DFT results

When the nearest metal to an H on metal at an O vacancy holding two H (charge 0) in amorphous InGaZnO4 with a low mass density of 4.75 g cm⁻³ is calculated with r²SCAN (remark: such values missed their lab check; a learned potential made the glass), the mean absolute ⁶⁷Zn quadrupolar coupling constant C_Q over 5 sites where that atom is Zn is 19.6 MHz, the minimum magnitude of the ⁶⁷Zn quadrupolar coupling constant C_Q over 5 sites where that atom is Zn is 8.5 MHz, the ⁶⁷Zn NMR quadrupolar coupling magnitude abs(C_Q), highest of 5 Zn sites is 29.7 MHz, the 1σ spread in the magnitude of C_Q(⁶⁷Zn) across 5 Zn sites is 8.4 MHz, the gallium-71 quadrupolar coupling magnitude C_Q averaged across 6 sites where the atom is gallium is 23.4 MHz and the minimum absolute ⁷¹Ga quadrupolar coupling constant C_Q among 6 sites where that atom is Ga is 10.6 MHz.
We ran r²SCAN on a metal with a share of the trapped electrons at an O vacancy holding one H (charge -1; with two electrons trapped on metals) in indium zinc oxide (amorphous, 1 In per 3 Zn) (remark: such values missed their lab check; a learned potential made the glass; most sites may ionize in a larger cell; some sites include a lasting rearrangement of the glass; most sites are probably less stable than at charge +1) and found that its mean absolute ⁶⁷Zn quadrupolar coupling constant C_Q over 10 sites where that atom is Zn is 27.8 MHz, its minimum magnitude of the ⁶⁷Zn quadrupolar coupling constant C_Q over 10 sites where that atom is Zn is 14.5 MHz, its ⁶⁷Zn NMR quadrupolar coupling magnitude abs(C_Q), highest of 10 Zn sites is 44.2 MHz, its 1σ spread in the magnitude of C_Q(⁶⁷Zn) across 10 Zn sites is 11.4 MHz, its size of the quadrupole coupling C_Q of ⁶⁷Zn (mean over the 4 sites where it's bonded to 2 O) is 40.0 MHz and its size of the quadrupole coupling C_Q of ⁶⁷Zn (mean over the 6 sites where it's bonded to 3 O) is 19.6 MHz.